Crystal; Case; Method; Remark; Shortest bond from adsorbate N to surface Si [Å]
benzotriazole adsorbed on bare NiSi(010), in the setting Pnma, whose b is the shortest axis; coverage 0.89 per nm², intact; rev-vdW-DF2; "may include a relaxation of the slab itself; the thin slab distorts; the surface is metastable, as it has a lower form"; 1.82